Kr–Ag pair (neutral atoms, isolated), lowest-energy state found, zero impact parameter, as a function of c.m. collision energy by scalar-relativistic Hartree-Fock (remark: not checked against measurements) -> distance of closest approach at 1000 eV 0.665 angstrom, distance of closest approach at 3000 eV 0.471 angstrom
rearranged form of bare monoclinic HfO2(001), after replacing 2.8 O per nm² by 2 F each, reaction O(surface) + 2 HF(g) → 2 F(surface) + H2O(g), 1.05 nm² cell by r2SCAN+rVV10 (remark: not checked against measurements) -> ΔE_r averaged over coverage from 0 to this value -2.89 eV, mean reaction energy between 0.9 nm⁻² and this coverage -2.77 eV
a-InGaZnO₄ model prepared by cooling at 270 K/ps, O atom (bonded to 2 In, 1 Ga and 1 Zn; 2.82 Å from the defect) at an O vacancy holding two H (charge +2; as one H on metal and a hydroxyl; the missing O was bonded to 2 Ga and 1 Zn; nearest metals Ga at 1.8 Å, Zn at 1.9 Å, Ga at 2.4 Å, In at 2.8 Å and Zn at 3.6 Å) by HSE06 on r2SCAN geometries (remark: such values missed their lab check; a learned potential made the glass; includes a lasting rearrangement of the glass) -> oxygen-17 quadrupolar coupling C_Q 2.39 MHz
monoclinic HfZrO₄ [P2₁, monoclinic], Ti-for-Hf substitution, chemically ordered alloy by r²SCAN (remark: the spin is unsure) -> unpaired electron count at charge +2 0.0, unpaired electron count at charge 0 0.0, unpaired electron count at charge -1 1, unpaired electron count at charge -2 2, Ti site-projected magnetic moment inside the PAW augmentation sphere, defect charge -1 0.87 μB, Ti site-projected magnetic moment inside the PAW augmentation sphere, defect charge -2 1.44 μB
clean TiN(100), reaction WF6 → WF5* + F* at a full inhibitor layer of bis(dimethylamino)dimethylsilane (bound by SiMe2(NMe2)2 → SiC4H12N* + C2H6N*; 1.1 per nm²), less one molecule per cell,, surface cell area 1.78 nm² by r2SCAN+rVV10 (remark: its electronic state is in doubt) -> Bader net atomic charge of the reacting Ti at the saddle point 1.89 e, Bader net atomic charge of the reacting W at the saddle point 2.46 e, Bader net atomic charge of the reacting F at the saddle point -0.75 e
a shorted capacitor of tetragonal (P4mm) BaTiO3 (001) between Ir(001) electrodes, 16 cation planes thick, ending in TiO2 below and BaO above, fcc Ir strained to fit the film, abrupt single-domain model, polarized away from the top interface, planes counted from the interface that the polarization points away from by r2SCAN+rVV10 (remark: not checked against measurements) -> mean cation Bader charge q_Bader in cation plane 13 1.56 e, mean cation Bader charge q_Bader in cation plane 14 2.28 e, mean cation Bader charge q_Bader in cation plane 15 1.57 e, mean cation Bader charge q_Bader in cation plane 16 2.05 e
D022 Al₃Hf [I4/mmm, tetragonal], r2SCAN-optimized geometry by r2SCAN + Boltzmann transport with a constant relaxation time (remark: this method missed its lab check on Hall coefficients for a constant mean free path; a component's sign depends on the scattering that is assumed) -> weak-field ordinary Hall coefficient at 295 K with the magnetic field along the a axis -0.459 ×10⁻¹⁰ m³/C, ordinary weak-field Hall coefficient at 295 K with the field along the c axis (negative for electron-like carriers) 1.09 ×10⁻¹⁰ m³/C, ordinary Hall coefficient R_0 in the weak-field limit at 295 K, averaged over directions (negative for electron-like carriers) 0.057 ×10⁻¹⁰ m³/C
cubic Al [Fm3̄m, cubic], interstitial O paired with Ta substituting for Al, supercell of 108 sites, pair distance 2.16 Å, 3 shared host neighbours, O with 3 neighbouring Al by PBEsol on rescaled r2SCAN geometries (remark: not checked against measurements; takes r2SCAN's k-mesh correction, which is too large for this functional; the interaction reaches far, so further shells and periodic images may matter) -> pair binding energy (positive when binding is favorable) -0.506 eV
fluorine interstitial impurity at the Σ75 asymmetric boundary in bcc molybdenum ((3 4̄ 0)/(2 1̄1 10), 52.2° misorientation), ML-potential energy ranking 1 of 129 (1 = lowest energy), solute loading 0.67 atoms per nm² by r²SCAN -> nearest-neighbor F-Mo distance (shortest) 2.16 angstrom, F solute Bader net charge -0.82 e, volume of the F solute's Voronoi cell 14.0 Å³
pseudomorphic Pt/ZrN(100) with a clean substrate surface, θ = 1 ML by r2SCAN+rVV10 (remark: includes a change of the substrate itself) -> work function 4.83 eV, shortest adlayer–Zr(substrate) interatomic distance, first adlayer 2.64 angstrom, net Bader charge per atom of the first layer -0.63 e, layer-resolved Hirshfeld spin moment per atom of the top layer, absolute value 0.00 μB, surface d-band center vs. E_F, top layer -1.90 eV
α-In2Se3-type monolayer of Ga2S3 at the transition state of uniform reversal with its dipole opposite to the polar form's, the polar form is taken with its fourfold metal below and sixfold above, in an applied vertical field D/ε0, positive upward, atoms held fixed by LDA (remark: not checked against measurements) -> energy relative to the polar phase under an electric field of -2 V/nm 146.35 meV per 5-atom cell, energy relative to the polar phase under an electric field of -1 V/nm 137.06 meV per 5-atom cell, energy relative to the polar phase under an electric field of -0.4 V/nm 131.53 meV per 5-atom cell, energy relative to the polar phase under an electric field of 0 V/nm 127.86 meV per 5-atom cell, energy relative to the polar phase under an electric field of 0.4 V/nm 124.20 meV per 5-atom cell, energy relative to the polar phase under an electric field of 1 V/nm 118.74 meV per 5-atom cell
the gas-phase dissociative electron attachment e⁻ + SiF4(PMe3) → SiF3(PMe3) + F⁻ by r2SCAN-D4//ωB97X-D3(BJ) (remark: not checked against measurements) -> 0 K thermochemical threshold energy 3.11 eV
short-circuited Pt(111)/wurtzite AlN(0001)/Pt(111) capacitor, idealized single-domain stack with sharp interfaces, film of 8 cation planes, its in-plane lattice imposed on cubic close-packed Pt by LDA on r2SCAN+rVV10 geometries (remark: not checked against measurements; an electrode reconstructed) -> electric field in the film perpendicular to the interfaces (positive in the polarisation direction) -0.3 MV/cm
α-cristobalite SiO2(101) with 4.9 single silanols per nm², etch step (*O)2(*S)SiF + HCl(g) → (*O)(*S)SiClF + *OH (HCl breaking the Si-O back bond; S in place of one of the site's O neighbours), 1.63 nm² cell by ωB97M-V//r2SCAN+rVV10 with a CCSD(T) cluster correction (remark: not checked against measurements) -> adsorption energy before reaction (negative if bound) -0.26 eV, reaction energy relative to the separated reactants 0.88 eV
an isolated pair of neutral Fe and Sb atoms, lowest electronic state found, the interaction energy over the bare nuclei's repulsion by scalar-relativistic r2SCAN (remark: not checked against measurements) -> screening function Φ(R = 0.3 Å) 0.131, screening function Φ(R = 0.35 Å) 0.103, screening function Φ(R = 0.4 Å) 0.0826, screening function Φ(R = 0.45 Å) 0.0671, screening function Φ(R = 0.5 Å) 0.0540, screening function Φ(R = 0.6 Å) 0.0345
gas-phase reaction CuF → Cu + F by ωB97M(2)//PBE0-D3(BJ) -> bond-breaking enthalpy at 298 K 409.7 kJ/mol